{"compound": "cubic LuPtSi", "space_group": "F-43m", "method": "r²SCAN", "V/N [Å^3/atom]": 20}
{"compound": "hexagonal NaSrBrCl2", "space_group": "P63mc", "method": "GGA-PBEsol", "magnetic moment per atom [μB per atom]": 0.0}
{"compound": "MoNiP8", "space_group": "P-31c", "method": "r²SCAN", "remark": "only rough, in a semimetal", "principal plasma energy ratio ħω_p,mid/ħω_p,max": 0.70}
{"compound": "tetragonal BaZnSbF", "space_group": "P4/nmm", "method": "r²SCAN+rVV10", "remark": "only rough, in a semimetal", "principal plasma energy ratio ħω_p,mid/ħω_p,max": 1}
{"compound": "tetragonal SrIrSi", "space_group": "P4/nmm", "method": "r²SCAN", "lowest principal value of ρ_e-ph at 300 K from the r2SCAN functional [μΩ-cm]": 18.02, "resistivity ratio of the least conductive to the most conductive direction at the r2SCAN level": 1.59, "phonon-limited resistivity at 77 K from the Ziman formula (r2SCAN) [μΩ-cm]": 4.14, "temperature coefficient of the phonon-limited resistivity at 300 K in r2SCAN [% per K]": 0.37, "electron transport lifetime τ_tr at 300 K (Drude model, r2SCAN) [fs]": 16.3, "Drude plasma frequency calculated with r2SCAN [eV]": 3.54}
{"compound": "chalcopyrite AgAlSe2", "space_group": "I-42d", "method": "a fit to the RPA's screening (on r²SCAN's bands)", "range-separation parameter of the model dielectric function [Å⁻¹]": 1.21}
{"compound": "VNiP", "space_group": "Pnma", "method": "r²SCAN", "V/N [Å^3/atom]": 11}
{"compound": "tetragonal tin difluoride", "method": "rev-vdW-DF2", "formation energy [eV/atom]": -2.4, "measured": "SnF2 (C2/c): formation enthalpy -648.5 kJ/mol (298.15 K)"}
{"compound": "hexagonal BaNiAs", "space_group": "P63/mmc", "method": "r²SCAN", "mass density [g/cm3]": 6.27, "formation energy with respect to competing phases [meV per atom]": 77, "E_coh per atom [eV/atom]": 4.00, "density of states at the Fermi level [per eV per atom]": 0.77}
{"compound": "orthorhombic Ca2Cu", "space_group": "Pnma", "method": "r²SCAN+rVV10", "solar absorptance α_s (flat surface) [%]": 26, "localised surface plasmon Q factor (−ε_1/ε_2) for 633 nm light": 1.71, "R(633 nm) [%]": 75}
{"compound": "hexagonal LaAgSi", "space_group": "P-6m2", "method": "anisotropic Eliashberg theory in PBEsol", "T_c obtained by solving the anisotropic Eliashberg equations [K]": 1.2}
{"compound": "Cs2GeCl4", "space_group": "Cmcm", "method": "r²SCAN+rVV10", "magnetic moment per atom [μB per atom]": 0.0}